First-principles data

[r²SCAN+rVV10] W single atom + V_Te(top) + V_Te(bottom), same column, in free-standing 1H-MoTe2 monolayer, TS for passing through the sheet (remark: the top is a crossing of two electronic states): deformation energy, E_def, of the 2D sheet = 2.59 eV
[HSE06] zinc-blende BP (F-43m), La_B center, neutral, La relaxed off-center (remark: from a small supercell, whose images affect the defect strongly): La–P distance for the 3 nearest P atoms among the neighbors of La and of its initial site = 2.56 Å, La–B distance for the 2 nearest B atoms among the neighbors of La and of its initial site = 2.70 Å, lanthanum–phosphorus separation for the 4th closest P in the combined coordination environment of La and its unrelaxed site = 2.75 Å
[r²SCAN+rVV10] Cu/o-HfO2/Cu stack in short circuit ((001)-oriented Pca2_1 film, (111)-oriented metal), 8 cation planes thick, fcc Cu strained to fit the film, abrupt single-domain model, polarization counted from cubic fluorite, at the interface that the polarization points toward (remark: not checked against measurements; the electrode is strained by up to 5.3%): interlayer spacing between the last cation layer of the film and the first electrode layer = 2.56 Å, buckling Δz of the first electrode plane = 0.56 Å, Q_Bader/A of the electrode's nearer half = -1.76 e/nm², average atoms-in-molecules (AIM) charge q(O) of the film's outermost oxygen = -1.27 e, Δz_max of the film's O beyond its outermost cations = 0.40 Å
[LAK on r²SCAN geometries] low-density amorphous InGaZnO4 (4.75 g/cm³), O atom (bonded to 1 In and 2 Zn at 1.92 to 2.05 Å), undefected host, quenched structure no. 4 (remark: such values missed their lab check; a learned potential made the glass): C_Q(¹⁷O) = 2.94 MHz
[PBEsol on r²SCAN geometries] AlRu (Pm-3m), substitutional Hf on the Ru sublattice at an anti-phase boundary on (110), displacement vector 1/2[1-11], after lateral displacement from the ideal structure (remark: not checked against measurements): ΔE_seg (site adjacent to the fault plane, nearest position, negative = segregation favored) = 0.034 eV, minimum segregation energy among sites near the fault, negative if attractive = -0.041 eV
[r²SCAN+rVV10//rev-vdW-DF2] elementary step *Mo((CH3)3CN)(N(CH3)2) → *Mo(N(CH3)2) + *(CH3)3CN over Mo(111) (remark: this method puts whole depositions too far uphill): reaction energy with each species adsorbed separately = 0.49 eV
[rev-vdW-DF2] CCO adsorbed on Rh(211) precovered with 16.9 O per nm², 1.07 nm² cell (remark: this method missed its lab check on clean surfaces; the surface itself rearranges; the layer rearranges into a lower form than its reference; may include a further rebuilding of the surface; the layer is metastable): E_form (ref. CH4(g), H2O(g), H2(g)) = 3.49 eV, change in adsorbate binding energy from the clean surface (positive = weakened, negative = strengthened) = 1.02 eV
[rev-vdW-DF2] SiH2F adsorbed on the Ru(0001) surface (remark: some starts fell apart, so it may be short-lived): shortest Si–Ru bond length between adsorbate and surface = 2.32 Å, shortest H–Ru bond length between adsorbate and surface = 1.69 Å, r(F–Si) within the adsorbate = 1.60 Å, r(Si–H) within the adsorbate = 1.88 Å
[r²SCAN+rVV10 + spin-orbit coupling] Ni-for-Te substitution in a freestanding 2H-phase MoTe2 monolayer (remark: such values missed their lab check): (+1/0) donor level above the valence band = -0.23 eV, (+1/0) donor level below the conduction band = 1.27 eV, defect level ε(+1/0) with respect to the vacuum level = -5.18 eV, (0/-1) acceptor level above the valence band = 0.86 eV, (0/-1) acceptor level below the conduction band = 0.18 eV, defect level ε(0/-1) with respect to the vacuum level = -4.08 eV
[r²SCAN+rVV10] initially bare Ir(111), after adsorbing 11.8 Br per nm², 0.76 nm² cell (remark: a rebuilt layer, which a real surface needn't reach; this method missed its lab check on level shifts): vacuum level relative to the Fermi level = 6.39 eV, work function shift with respect to the unmodified surface = 0.74 eV
[rev-vdW-DF2 with HSE06 band edges] zinc-blende AlP (F-43m), Cr_Al center, atoms exchanged with reservoirs of the pure elements (remark: not checked against measurements): defect formation energy with EF halfway between the VBM and CBM = 2.26 eV, defect charge state q (EF at midgap) = 0.00 e
[DD-r²SCAN] low quartz (SiO2), N_O center, minimum-energy configuration at every charge state (remark: the supercell may bias an open shell's anisotropy; not checked against measurements): P_min (q = 0), lowest principal value of the elastic dipole tensor Pij (P > 0 for expansion) = -0.3 eV, median of the three elastic dipole tensor eigenvalues for the defect with charge 0 (positive when the crystal tends to expand) = 0.3 eV, maximum eigenvalue of the elastic dipole tensor Pij for q = 0 (positive = expansive) = 2.0 eV